First-principles data

PdNi3Si4 in Amm2 (+2% biaxial strain in the (100) plane, other dimensions held) was studied in HSE12s, where its computed bandgap equals 0.00 eV. chalcopyrite-type CuPN₂ was studied in GW (G0W0 from PBE), where its computed Eg^dir equals 2.843 eV.